Ru2Al3 (space group I4/mmm, tetragonal), vacancy-mediated migration of Au, on the Ru sublattice, in a pair with one Ru vacancy by r2SCAN => QTAIM (Bader) net atomic charge of Au at the saddle point -2.28 e, m_Au at the TS 0 Bohr magnetons, V_rel (saddle point) 8.1 Å³, minimum Au-Al distance at the transition state 2.59 Å, minimum Au-Ru distance at the transition state 2.97 Å
PtAl2 (space group Fm-3m), Au on Al's site by r2SCAN => Bader charge on Au -0.62 e, atomic magnetic moment of gold 0 Bohr magnetons, V_rel 3.7 Å³, minimum Au-Pt distance 2.69 Å, minimum Au-Al distance 2.92 Å
TaB2 (space group P6/mmm, hexagonal), Au substituting for B (Au(B)) by r2SCAN => Bader charge on Au -1.55 e, atomic magnetic moment of gold 0 Bohr magnetons, V_rel 18.0 Å³, minimum Au-B distance 2.04 Å, minimum Au-Ta distance 2.63 Å
RhSi (space group Pnma, orthorhombic), Au substituting for Si (Au(Si)) by r2SCAN => Bader charge on Au -0.49 e, atomic magnetic moment of gold 0 Bohr magnetons, V_rel 7.7 Å³, minimum Au-Si distance 2.56 Å, minimum Au-Rh distance 2.61 Å
an extra Au atom in hydrogenated amorphous silicon nitride (SiN:H) with 20% H, charge 0, mean over cells' lowest sites by r2SCAN (remark: the glass is a bond-switching model; the guest binds to a flaw of the glass in some cells) => Bader charge of Au -0.58 e, total spin moment M_tot 1 Bohr magnetons